DFT results

| Compound | Space group | Functional | Bulk modulus K [GPa] |
|---|---|---|---|
| SnAl$_{5}$Sr$_{3}$Ba$_{2}$ | P$\bar{6}$m2, no. 187 | DFT-r2SCAN | 35 |
| BaNdMn2O5 | P4/mmm | r²SCAN+U | 132 |